Simulation summary

formula, space group, system, functional, remark, result
surface reaction CH3OH(ads) + F(ads) → CH3O(ads) + HF(ads) on Mo(111), -, -, harmonic transition-state theory on RPBE//rev-vdW-DF2, a lower minimum lies just before the saddle, "log10 of the forward rate constant in s⁻¹ at 200 °C, per site at unit coverages 5.7; log10 of the forward rate constant in s⁻¹ at 300 °C, per site at unit coverages 6.9; log10 of the forward rate constant in s⁻¹ at 400 °C, per site at unit coverages 7.7"
reaction H2* → 2 H* on Al-terminated γ-TiAl(110), -, -, rev-vdW-DF2, not checked against measurements, energy of reaction with all species adsorbed separately -1.09 eV
the reaction Ir(C2H4)2(Cp)* + H* → Ir(C2H4)2* + CpH* on Ir(111), -, -, RPBE//rev-vdW-DF2, this method puts whole depositions too far uphill, energy of reaction with all species adsorbed separately -1.52 eV
C, #227, "O in an interstitial position (O(i)), neutral", HSE06 (partly with r2SCAN force constants) + T-matrix and Boltzmann transport, "the same calculation in r2SCAN missed its lab check; from a small supercell, whose images affect the defect strongly", number density of defects degrading the 300 K lattice thermal conductivity by 10% 4.3e+18 cm⁻³; number density of defects degrading the 300 K lattice thermal conductivity by 50% 6.2e+19 cm⁻³
amorphous InGaZnO4 of low density (4.75 g/cm³), -, "Zn atom (bonded to 5 O; 3.70 Å from the defect) at an O vacancy (charge +2; the missing O was bonded to 1 In and 2 Ga; nearest metals In at 2.0 Å, Ga at 2.7 Å, Ga at 3.0 Å, Ga at 3.2 Å and Ga at 3.7 Å)", r2SCAN, "not checked against measurements; a learned potential made the glass; includes a lasting rearrangement of the glass; without the cell's charged background, about 0.2 eV higher per unit of positive charge; with the core hole its sign may differ", "Zn 1s XPS binding energy shift (initial-state approximation) referenced to the mean of all Zn sites in the defect-free film 0.06 eV; initial-state contribution to the Zn 1s binding energy shift, referenced to the same atom with no defect present 0.09 eV"
"hydroxylated α-cristobalite SiO2(101) (4.9 OH/nm², single silanols)", -, "etch step (*O)3SiF + CHF3(g) → (*O)2SiF2 + *OCHF2 (CHF3 breaking the Si-O back bond), 1.63 nm² cell", transition-state theory on HSE06-D3(BJ)//r2SCAN+rVV10 with a ωB97M-V cluster correction, r2SCAN+rVV10 missed its lab check on barriers, log10 of the rate of passage through the TS in s⁻¹ per free site from the gas-phase reactant at 1 Torr and 25 °C -44.3; log10 of the rate of passage through the TS in s⁻¹ per free site from the gas-phase reactant at 1 Torr and 250 °C -24.6; log10 of the rate of passage through the TS in s⁻¹ per free site from the gas-phase reactant at 1 Torr and 600 °C -13.8; log10 of the rate constant in s⁻¹ for passage from the adsorbed state through the TS at 25 °C -38.1; log10 of the rate constant in s⁻¹ for passage from the adsorbed state through the TS at 250 °C -16.6; log10 of the rate constant in s⁻¹ for passage from the adsorbed state through the TS at 600 °C -5.1
S-for-Ru substitution at the Σ9 (221)[1-10] STGB of CsCl-type RuAl, -, "substituting for Ru 1.6 Å from the boundary plane, one solute atom per 0.80 nm²", r2SCAN, not checked against measurements; the solute relaxes over 1 Å off that site, "solute segregation energy, referenced to a substitutional site in bulk RuAl (negative values favour segregation) -1.48 eV"
reaction RhCp(CO)2* + O* → Rh(cyclo[CCHCHCHCH])(CO)2* + OH* on Rh(111), -, -, rev-vdW-DF2, -, "carbon-hydrogen distance in the activated complex (bond being broken) 1.39 Å; r(H···O) of the newly forming bond in the transition structure 1.24 Å; imaginary frequency of the transition state (magnitude, rigid slab) 1411 1/cm; total net Bader charge of the adsorbed species in the TS geometry -0.94 e; ZPE difference between transition state and initial state -0.23 eV"
"H-covered Ge(001)-2×1, strained by +1.5% in its plane", -, "reaction H* + H* → H2(g) (recombinative desorption) at the two atoms of one dimer (Ge-H and Ge-H), 2.64 nm² cell", RPBE//r2SCAN+rVV10, not checked against measurements, reaction energy ΔEr to the isolated products 0.87 eV; reaction energy with products still adsorbed 0.88 eV; desorption energy E_des (gaseous product) -0.02 eV
electron-impact cracking of SbO(OH) gas to SbO⁺ + OH + 2e⁻, -, -, CCSD(T)//ωB97X-D3(BJ), not checked against measurements, thermodynamic energy threshold E_thr at 0 K 11.68 eV
amorphous Ga-Zn-O with Ga:Zn = 5:1, -, "O atom (bonded to 2 Ga and 1 Zn; to 3 Ga and 1 Zn without the defect; 1.91 Å from the defect) at an O vacancy holding one H (charge +1; as H on metal; the missing O was bonded to 3 Ga; nearest metals Ga at 1.7 Å, Ga at 1.8 Å, Ga at 2.2 Å, Ga at 3.5 Å and Ga at 3.5 Å)", HSE06 on r2SCAN geometries, such values missed their lab check; a learned potential made the glass, C_Q (e²qQ/h) of ¹⁷O 5.74 MHz
h-BN, -, "missing N atom (VN), at the measured lattice, charge 0, spin 1/2, about Cs symmetry", PBEsol on HSE06 geometries, -, total spin-up minus spin-down population of the B atoms 0.85 electrons; total spin-up minus spin-down population of the N atoms 0.15 electrons
diamond cubic Si, Fd-3m, "Ge on Si's site next to interstitial C, charge -1, spin 1/2, about Cs symmetry, nucleus: Ge with 4 Si at 2.41 to 2.47 Å, part of the defect, 3.97 Å from the atom with the most spin", DD-PBE0 on HSE06 geometries, the isotropic part lacks core polarization, a_iso(⁷³Ge) -0.13 MHz; ⁷³Ge anisotropic hf coupling A_aniso (A∥ = A_iso + 2A_aniso) 0.03 MHz
gaseous TeHI⁻, -, "doublet, anion of: hydridoiodotellurium", ωB97X-D3(BJ), -, Te-H internuclear distance 1.650 Å; Te-I internuclear distance 3.186 Å; θ_H-Te-I 86 °
TaN(001)/amorphous HfO2/TaN(001) MIM structure, -, interface 2, PBEsol, one small model of the interface; the same calculation in HSE06 failed its lab check, "conduction band offset between the metal Fermi level and the oxide, E_CBM − EF 0.62 eV"
SiH3N(C(CH3)(NCH3))(CH3) at the Si-terminated CoSi2 (111) surface, -, -, rev-vdW-DF2, -, nearest surface Si distance from adsorbate N 1.94 Å; maximum C-N bond length within the adsorbate 1.47 Å; intra-adsorbate C–C bond length 1.50 Å; length of the N–Si bond in the adsorbed state 1.80 Å; maximum Si-H bond length within the adsorbate 1.50 Å
"HfO2(-111) (monoclinic, hydroxylated, 2.3 terminal OH nm⁻² + 2.3 bridging OH nm⁻²)", -, "surface Hf atom (bonded to 7 O; 1.5 Å below the adsorbate-free surface's top heavy atom) beside the adsorbed product of the step O-H* + SiMe3(NMe2) → O-SiMe3* + HNMe2, coverage 0.76 per nm²", r2SCAN+rVV10, the product may have lower forms, shortest Hf–O bond 2.10 Å; largest bonded Hf–O distance 2.30 Å
W(110) (clean surface), -, "tris(dimethylamino)silane adsorbed on a full inhibitor layer of (dimethylamino)trimethylsilane (bound by SiMe3(NMe2) → SiC5H14N* + ½ H2; 2.0 per nm²), 1.48 nm² cell", optB88-vdW//r2SCAN+rVV10, not checked against measurements, "adsorption energy of the intact molecule, negative when bound -0.86 eV"
sapphire (Al2O3), -, "P dopant on an O site (PO), charge +5, P relaxed off the site, like an interstitial beside a vacancy", HSE06, -, P–O distance for the 2 nearest O atoms among the neighbors of P and of its initial site 1.53 Å; longitudinal force constant between P and each of the 2 nearest O atoms neighboring it or its starting site 37.5 eV/Å²; P–Al distance for the 2 nearest Al atoms among the neighbors of P and of its initial site 2.90 Å; longitudinal force constant between P and each of the 2 nearest Al atoms neighboring it or its starting site 2.4 eV/Å²; P–Al distance (3rd to 4th nearest Al among the neighbors of P and of its initial site) 2.94 Å; longitudinal spring constant between phosphorus and its 3rd through 4th nearest aluminum atoms among the neighbors of its relaxed and initial positions 3.5 eV/Å²
interstitial boron just below the copper (111) surface, -, "2.0 B atoms/nm², most stable site up to 2.15 Å deep", rev-vdW-DF2, -, maximum displacement of the host atoms 0.81 Å; lattice distortion energy of the host 0.92 eV
(0001) face of beta-Si3N4 carrying 6.0 NH2 sites and 6.0 NH sites per nm², -, "band of the bend of NH bonded to two Si (the highest in wavenumber of 4 such; one mode per cell) at the reacting site after the step N-HfCl3* + NH3 → N-HfCl2(NH2)* + HCl (earlier: HfCl4 binds at N-H and loses Cl as HCl), 1.5 nm² cell", PBEsol, such values missed their lab check in r2SCAN+rVV10; the product may have lower forms, wave number (harmonic) 1267 1/cm
N dangling bond (backed by two Si) with S in place of the N near the interface of Si3N4 on Si(001), -, 0.6 Å into the amorphous Si3N4 from interface 2, HISS, one site in one model; shallow levels aren't counted, Fermi-level-independent charge state within the band gap of Si 0.00 e
"Sn-substituted InP (F-43m, 1.56% Sn occupancy on the In site, 3.1×10²⁰ cm⁻³)", -, "periodic array of neutral dopants, at the undoped r2SCAN+rVV10 lattice, no spin-orbit coupling", r2SCAN, the same calculation in HSE06 missed its lab check; the sampled k-points may miss some valleys, "absorption-edge blueshift for the pristine host with as many added electrons and a uniform compensating background 0.887 eV; electron optical effective mass (undoped host, same electron concentration, jellium background) 0.258 m_0; unscreened plasma frequency of the undoped host with the same number of electrons in a jellium background 1.28 eV"
ionizing electron–HfF4(NH3) collision producing HfF4 + NH3⁺ + 2e in the gas phase, -, -, CCSD(T)//ωB97X-D3(BJ), not checked against measurements, thermodynamic energy threshold E_thr at 0 K 11.16 eV